Calculated properties

| Formula | Space group | System | Method | Remark | Result | experimental value |
|---|---|---|---|---|---|---|
| wurtzite CdS | No. 186 | tungsten in an interstitial position | r²SCAN+rVV10 with HSE06 band edges | a lower state may be missing; spin-orbit coupling matters here, and is left out; less sure for a partly filled d or f shell; an unsure finite-size correction; a charge may not be stable | E(3+/2+) - E_VBM 1.49 eV; E_CBM - E(3+/2+) 0.73 eV | - |
| 3C-SiC | No. 216 | missing silicon atom, lowest formation energy configuration for each q | DFT (r2SCAN) | the same atoms are lower as another defect; the spin is unsure; one charge would lose its carrier to a band; not checked against measurements | E(+/0) - E_VBM -0.10 eV; pressure coefficient of ε(+1/0) − E_V 1 meV/GPa; rate of change with pressure of E_C − E_T for the (+1/0) level -3 meV/GPa | - |
| tetragonal GeSi3 | No. 115 | lithium at the germanium position, atomically ordered alloy | DD-RSH-CAM | a charge may not be stable; this method missed its lab check | E(-/2-) - E_VBM 0.75 eV; E_CBM - E(-/2-) 0.15 eV | - |
| monoclinic HfO2 | No. 14 | tantalum at the hafnium position, total spin moment of 1 μB in the 0 charge state and 2 μB in the -1 charge state | hybrid DFT (HSE06) | - | E(0/-) - E_VBM 5.19 eV; E_CBM - E(0/-) 0.53 eV | - |
| 2H-WSe2 | No. 194 | iodine at the selenium position | r²SCAN+rVV10 with HSE06 band edges | this method missed its lab check | E(+/0) - E_VBM 1.20 eV; E_CBM - E(+/0) 0.31 eV | - |
| quartz (SiO2) | No. 154 | missing silicon atom, total magnetization (μB): 1 for q = -1, 0 for q = -2, metastable minimum for q = -1 | hybrid DFT (HSE06) | one charge is never the lowest (negative U) | E(-/2-) - E_VBM 3.92 eV; E_CBM - E(-/2-) 3.90 eV | - |
| an adatom of Al on free-standing monolayer 1T-HfSe2 | - | - | rev-vdW-DF2 | a shallow level, mostly set by the cell's size; depends on the cell's size; such values missed their lab check | E(+/0) - E_VBM 0.37 eV; E_CBM - E(+/0) 0.20 eV; position of the +1/0 defect transition level relative to E_vac -5.32 eV | - |
| fluorite CaF2 | - | ruthenium in an interstitial position | DD-RSH-CAM | a lower state may be missing; less sure for a partly filled d or f shell; the host's gap may be too wide; this method missed its lab check | E(2-/3-) - E_VBM 12.13 eV; E_CBM - E(2-/3-) 1.21 eV; E(3-/4-) - E_VBM 12.46 eV; E_CBM - E(3-/4-) 0.88 eV | - |
| orthorhombic HfZrO4 | No. 65 | yttrium at the zirconium position | DD-RSH-CAM | a lower state may be missing; this method missed its lab check | E(0/-) - E_VBM 1.31 eV; E_CBM - E(0/-) 5.15 eV | - |
| monoclinic InAl7N8 | No. 8 | antimony at the aluminum position, chemically ordered alloy, 2a site, 4 N neighbors, mean bond length 1.91 Å | r²SCAN with HSE06 band edges | the host's gap may be too narrow | E(2+/+) - E_VBM 2.67 eV; E_CBM - E(2+/+) 1.86 eV; E(+/0) - E_VBM 2.96 eV; E_CBM - E(+/0) 1.57 eV | - |
| O_i defect in amorphous In-Ga-Zn oxide, cation ratio In:Ga:Zn = 3:1:2 | - | where the defect of charge 0 is a peroxide species, first O coordinated to Ga at 1.86 Å and In at 2.27 Å, second to Zn at 2.02 Å and In at 2.32 Å | hybrid DFT (HSE06) | a learned potential made the glass; not checked against measurements, and a related check on crystals missed; one site in one model | E(0/2-) - E_VBM 1.82 eV | - |
| ZB GaAs | - | boron at the arsenic position | hybrid DFT (HSE06) | spin-orbit coupling matters here, and is left out; may be too deep | E(-/2-) - E_VBM 0.41 eV; E_CBM - E(-/2-) 0.94 eV | GaAs (F-43m): defect level above the valence band 203 meV, or 0.203 eV (for B, acceptor, B on As site, -/2- transition) |
| interstitial Ni in a-SiN:H with 20 at.% H | - | ensemble mean over amorphous models, lowest-energy site in each | PBEsol on r²SCAN geometries | not checked against measurements; the glass is a bond-switching model; the guest binds to a flaw of the glass in some cells | E(2+/+) - E_VBM 0.27 eV; E(0/-) - E_VBM 2.73 eV | - |
| beta-Si3N4 | - | bismuth at the silicon position, total spin moment of 0 μB in the +1 charge state and 1 μB in the 0 charge state | DD-r²SCAN | one charge is never the lowest (negative U) | E(+/0) - E_VBM 2.67 eV; E_CBM - E(+/0) 4.28 eV | - |
| tetragonal ZrO2 | No. 137 | manganese in an interstitial position | r²SCAN with HSE06 band edges | a lower state may be missing; less sure for a partly filled d or f shell; an unsure finite-size correction; the carriers may be the host's own; a charge may not be stable; the host's gap may be too narrow | E(7+/6+) - E_VBM 0.55 eV; E_CBM - E(7+/6+) 5.16 eV | - |
| trigonal Te | - | substitutional hydrogen | r²SCAN+rVV10 with HSE06 band edges | an unsure finite-size correction; spin-orbit coupling matters here, and is left out; this method missed its lab check | E(+/-) - E_VBM 0.14 eV; E_CBM - E(+/-) 0.47 eV | - |